First-principles data

At the DFT (PBE) level, the (100) face of monoclinic As4Na4PdPt (space group C2/m, no. 12) (film thickness 20.4 Å) shows a work function of 2.34 eV.
At the DFT (PBEsol) level, the (111) face of cubic Mn (space group Fm-3m, no. 225) (film thickness 14.0 Å) (remark: doubtful) shows a work function of 5.16 eV. In the lab, Mn (I-43m) shows a work function of 3.8 eV (photoelectric).
At the DFT (PBEsol) level, the (0001) face of trigonal CrRe2 (space group P-3m1, no. 164) (film thickness 19.7 Å) (remark: doubtful) shows a work function of 5.12 eV.
At the DFT (PBE) level, the (001) face of MnP-type AsMo (space group Pnma, no. 62) (film thickness 6.4 Å) shows a work function of 4.62 eV.
At the r2SCAN meta-GGA level, the (100) surface of SrSnP (space group P4/nmm) (10.8 Å film) shows a work function of 3.55 eV.
According to r²SCAN+rVV10, a sheet of monoclinic NbS2Se2Sn (space group Cm, no. 8) (2-layer) has a work function of 5.63 eV.
At the DFT (PBEsol) level, the (110) face of tetragonal Al2CoCu (space group P4/mmm, no. 123) (film thickness 8.0 Å) shows a work function of 4.79 eV.
According to r2SCAN meta-GGA, the (110) surface of B2 MnPd (space group Pm-3m) (4.3 Å film) (remark: not the ground state; doubtful) has a work function of 4.29 eV.